First-principles data

binary-encounter-Bethe (BEB) theory on Hartree-Fock orbitals with an ωB97M-V threshold predicts that gaseous RuO3F (name: fluorotrioxoruthenium) (remark: not checked against measurements; its ionization threshold is unsure; Hartree-Fock's electronic state may differ from DFT's) has a total electron ionization cross section at 12 eV of 0.0309 Å², a total electron ionization cross section at 15 eV of 0.200 Å², a total electron ionization cross section at 20 eV of 1.09 Å², a total electron ionization cross section at 30 eV of 3.54 Å², a total electron ionization cross section at 50 eV of 6.24 Å² and a total electron ionization cross section at 70 eV of 7.37 Å².

PBEsol gives a 6-atom Sb cluster on Si(111), with one H on each top Si atom (unreacted with the surface) (remark: the same calculation in r2SCAN+rVV10 missed its lab check; rests on an intact structure that is metastable against reacting with the surface; the flat form isn't level) an energy of the heaped or upright form less the flat-lying form of -1.98 eV.

rev-vdW-DF2 predicts that Mo(cyclo[C(CHCH3)CHCHCHCHCH])(PhEt) adsorbed on Mo(110) precovered with 9.1 O per nm² (1.75 nm² cell, PhEt: ethylbenzene) (remark: this method missed its lab check on clean surfaces; it binds differently on the clean surface) has a change in adsorption energy relative to the clean surface (positive = weaker binding) of 2.08 eV.

r²SCAN gives an O atom (bonded to 1 In, 1 Ga and 2 Zn; 3.32 Å from the defect) at an O vacancy (charge +2; the missing O was bonded to 1 In, 1 Ga and 1 Zn; nearest metals Ga at 2.3 Å, In at 2.5 Å, Zn at 2.7 Å, Ga at 2.7 Å and Ga at 3.2 Å) in amorphous InGaZnO4 (remark: such values missed their lab check; a learned potential made the glass) a ¹⁷O NMR quadrupolar coupling parameter C_Q of 1.86 MHz and an electric field gradient asymmetry parameter of 0.74.

PBE0-D3(BJ) predicts that the gas-phase reaction CH3CH(OH)CH2NCH2 → CH2CHCH2NCH2 + H2O has a ν‡ (magnitude of the imaginary frequency) of 1961 cm⁻¹, a breaking C-H bond distance at the TS of 1.392 Å, a breaking C-O bond distance at the TS of 1.901 Å and an O-H separation at the saddle point for the nascent bond of 1.264 Å.

HSE06 ΔSCF on r²SCAN geometries gives an O atom (neighbours In at 2.08 Å (which has 6 O), In at 2.12 Å (5 O), In at 2.17 Å (5 O)) in amorphous InGaZnO_x (In/Ga/Zn molar ratio 10/1/1) (defect-free, quenched sample 4) (remark: not checked against measurements; a learned potential made the glass) an O 1s core-level binding energy shift relative to the O average in the defect-free film of -0.51 eV.

PBE0-D3(BJ)//ωB97X-D3(BJ) predicts that the gas-phase EI fragmentation pathway TaCl3Br + e⁻ → TaCl2Br + Cl⁺ + 2e⁻ (remark: not checked against measurements; a ground state's spin is unsure) has a 0 K thermochemical threshold energy of 17.43 eV.

transition-state theory on r²SCAN+rVV10 predicts that the reaction MoCl5 → MoCl4* + Cl* at a full inhibitor layer of pyridine (bound by pyridine → C5H4N* + H*; 3.8 per nm²), less one molecule per cell, on bare C54-TiSi2(001) (1.57 nm² cell, gas at 10 Pa) (remark: not checked against measurements; other bonds change too; the inhibitors move aside, over an unknown barrier; the slab has a lower form; with estimated vibrations) has a log10 of the net rate per site in s⁻¹ at 250 °C, ignoring competing reactions of 4.1, a log10 of the net rate per site in s⁻¹ at 400 °C, ignoring competing reactions of 4.1 and a log10 of the net rate per site in s⁻¹ at 550 °C, ignoring competing reactions of 4.0.

r²SCAN+rVV10//rev-vdW-DF2 gives CH3I on Si-terminated CoSi2(111) (remark: the same calculation in rev-vdW-DF2 missed its lab check on binding energies) a Gibbs free energy change on adsorption (harmonic) at 200 °C and 10 Pa of 0.46 eV, a Gibbs free energy change on adsorption (harmonic) at 300 °C and 10 Pa of 0.68 eV and a Gibbs free energy change on adsorption (harmonic) at 400 °C and 10 Pa of 0.90 eV.

LDA predicts that rutile TiO2 with 2 La for Ti and 1 O vacancy in 8 formula units (lowest arrangement found, (001) film at +2% biaxial strain, space group P1, the ideal rutile cell's axes a ≤ b) (remark: not checked against measurements; the rutile cell is partly reconstructed; undoped rutile TiO2 comes out much too soft; includes local shifts around the defects) has a mean Ti polar displacement ⟨ua⟩ of 0.038 Å, an average polar displacement of Ti along b of 0.040 Å, an average polar shift of Ti in the c direction of 0.015 Å and an ionic polarisation using formal charges of 5.8 μC/cm².

r²SCAN-D4//ωB97X-D3(BJ) predicts that the gas-phase dissociative ionization e⁻ + ZnEt2(py) → ZnEt2 + pyridine⁺ + 2 e⁻ (py: pyridine) (remark: not checked against measurements) has a 0 K thermochemical threshold energy of 9.25 eV.

r²SCAN+rVV10 gives an antiparallel PtSe2 bilayer undergoing an interlayer translation from the AbC AcB to the AbC BaC registry (at +4% biaxial strain, sites lettered from the bottom, anions in capitals) (remark: this method missed its lab check) a domain wall (DW) width (shear type, Frenkel-Kontorova estimate) of 3.04 nm.